Simulation summary

According to r²SCAN, HfZr2O6 (Pca21) has a V/N of 11 Å^3/atom.
At the r²SCAN level, SrRuO3 (C2/m) shows a weighted surface energy of the Wulff shape of 0.95 J m⁻², a Wulff area fraction of the main facet family of 38 %, a flatness of the minimum-surface-energy crystal shape of 1.03, a Wulff shape elongation of 1.46, a sphericity of the Wulff shape of 0.90 and a nanoparticle formation energy (size 5 nm) of -1.913 eV atom⁻¹.
According to r²SCAN, the (110) facet of Sr5Sn2P6 (Pbam) has a WF of 3.6 eV.
At the DD-r²SCANH with spin-orbit coupling level, Ba2LuH3O2 (Cccm) shows a calculated electronic band gap of 5.0 eV.
According to r²SCAN, Mg3Pd13Si2 (P4/mmm) has a mass per unit volume of 9.14 g cm⁻³, an energy relative to competing phases of 3 meV/atom, a crystal binding energy relative to isolated atoms of 4.33 eV atom⁻¹ and a DOS at E_F of 0.53 per eV per atom.
According to r²SCAN, the (10-14) facet of Ag3Au2Zn2 (R-3m) has a WF of 4.6 eV.
According to r²SCAN, BaCaZr2O6 (Pmn2_1) has a formation enthalpy of -3.6 eV atom⁻¹.
At the r²SCAN level, NaAl7O2N6 (P2/m) shows a weighted surface energy of the Wulff shape of 1.03 J m⁻², a Wulff area fraction of the main facet family of 66 %, a flatness of the minimum-surface-energy crystal shape of 3.51, a Wulff shape elongation of 1.29 and a nanoparticle formation energy (size 5 nm) of -1.753 eV atom⁻¹.
According to r²SCAN+rVV10, Cd2PCl (Pna2_1) has a compression modulus of 36 GPa.
At the HSE06+D3 level, SnI2 (P-3m1) shows a calculated electronic band gap of 2.2 eV. In experiments on SnI2 (C2/m), the band gap is 2.4 eV.
According to r²SCAN, ZnO has a r2SCAN-calculated ε_inf of 4.39. Measurements on it find an electronic permittivity of 3.7 (optical frequencies).
According to r²SCAN, the (211) facet of TaWB2 (C2/m) (remark: on (211), next to Ta and W) has an energy barrier for dissociating gaseous N2 on the surface (r²SCAN) of 0.62 eV.